| Formula | Space group | Functional | Result |
|---|---|---|---|
| EuHfP2 | R-3m | DFT (r2SCAN) | DOS at the Fermi level (SOC included) 0.78 per eV per atom |
| Ag3Au2Br8 | P-1 | r²SCAN+rVV10 | DOS at the Fermi level (SOC included) 0.28 per eV per atom |
| LaAuGe | P63/mmc | DFT (r2SCAN) | DOS at the Fermi level (SOC included) 0.24 per eV per atom |
| Au2CuZn | I4/mmm | DFT (r2SCAN) | DOS at the Fermi level (SOC included) 0.27 per eV per atom |
| Co5PtTi6 | Immm | DFT (r2SCAN) | DOS at the Fermi level (SOC included) 0.68 per eV per atom; E_coh with spin-orbit coupling 5.18 eV atom⁻¹ |
| Tl4Bi3MnS8 | R-3m | r²SCAN+rVV10 | DOS at the Fermi level (SOC included) 0.30 per eV per atom |
| LaPt3Sb | I4mm | DFT (r2SCAN) | DOS at the Fermi level (SOC included) 0.48 per eV per atom |
| Ag2Au6Pd | C2/m | DFT (r2SCAN) | DOS at the Fermi level (SOC included) 0.28 per eV per atom |
| HfN2Ti | P4/mmm | DFT (r2SCAN) | DOS at the Fermi level (SOC included) 0.40 per eV per atom; E_coh with spin-orbit coupling 6.94 eV atom⁻¹ |
| Ca2PdPt4Ge3 | P-4m2 | DFT (r2SCAN) | DOS at the Fermi level (SOC included) 0.42 per eV per atom |
| Fe4Ge7Hf4 | I4/mmm | DFT (r2SCAN) | DOS at the Fermi level (SOC included) 0.44 per eV per atom |
| LaSbZn | P3m1 | r²SCAN+rVV10 | DOS at the Fermi level (SOC included) 0.02 per eV per atom |